* gaseous TiF4(NH3), name: amminetetrafluorotitanium: binary-encounter-Bethe (BEB) theory on G0W0 levels//ωB97X-D3(BJ) (remark: not checked against measurements) σ_ion (total, electron impact, 200 eV) 9.93 Å², σ_ion (total, electron impact, 500 eV) 6.50 Å², σ_ion (total, electron impact, 1000 eV) 4.12 Å²